DFT-PBEsol predicts that HfTi5Mo2Ga4 (space group C2/m) (+0.8% biaxial strain in the (001) plane) has a mean density of states in a window of roughly ±0.4 eV centred on EF of 0.601 states/eV per atom, an E_strained − E_unstrained of 1.646 meV per atom and an average in-plane stress (σxx + σyy)/2 (tensile > 0) of 2.138 GPa.
DFT-r2SCAN gives Ca4CoCuAg2N2 (space group I4/mmm) a mass density of 4.729 g/cc, a mean NN distance of 2.351 angstrom, a lattice parameter along the a axis of 7.099 angstrom and a mean bond length between the Ca site and its 2 nearest neighbours of 2.510 angstrom.
DFT-PBEsol gives InBSb2 (space group P-4m2) a bulk modulus K of 62 GPa.
DFT (LDA) gives GaNH2 (space group R3m) a computed minimum direct band gap of 3.362 eV.
r2SCAN+rVV10 predicts that Zr2S2SeTe (space group P3m1) has a lowest Γ-point phonon frequency excluding acoustic modes (imaginary reported as negative) of 25.06 cm-1.
DFT-r2SCAN predicts that LaCoNiP2 (space group I-4m2) has a mean density of states in a window of roughly ±0.2 eV centred on EF of 0.423 states/eV per atom, a spin polarization around the Fermi energy of 10.10 % and a largest local magnetic moment (spin contribution) of 1.210 μ_B.
SevenNet-l3i5 (machine-learned potential) gives TaNb2C3 (space group P-6m2) a bulk modulus K of 298 GPa.
AM05 gives lutetium dititanate (space group C2/m) a V/N of 14.2 Å^3/atom.
DFT (LDA) predicts that CrZnSn2O6 (space group R3) has a mean density of states in a window of roughly ±0.2 eV centred on EF of 0.252 states/eV per atom, a spin polarization around the Fermi energy of 19.09 % and a largest local magnetic moment (spin contribution) of 3.159 μ_B.
PET-OMat-S+D3(BJ) (machine-learned potential) gives ZnGaAlSeS2Te (space group P1) a ΔEf of -0.72 eV/atom.
SCAN predicts that CrAlGa3 (space group R-3m) has a computed Eg of 0.00 eV.
vdW-DF-cx gives CsTl2NbSe4 (space group I-42m) a ΔEf of -0.85 eV/atom.